First-principles data

At the rev-vdW-DF2 level, the band of the Si-O stretch of OH bonded to Si (mixed with the motion of the slab's own bonds; bend of OH bonded to Si; the lower in wavenumber of 2 such; one mode per cell) at the reacting site before the step Zn-O-H* + Hf(NMe2)4 → Zn-O-Hf(NMe2)3* + HNMe2 (earlier: ZnMe2 binds at O-H and loses Me as CH4, then H2O replaces the grafted group's Me with OH, releasing CH4) on α-cristobalite SiO$_{2}$(101) surface with 4.9 single silanol groups per nm² (cell area 1.6 nm²) shows a mean length of the bonds involved in the stretch of 1.642 angstrom.